Computed values

Formula & Symmetry & Theory & Result \\
\hline
Sc6Mg2N & Fm-3m, cubic & DFT-r2SCAN & net magnetic moment μ 0.00 Bohr magnetons per atom \\
La2Th & I4/mmm, tetragonal & DFT-r2SCAN & density of states at the Fermi level with spin-orbit coupling 1.00 per eV per atom \\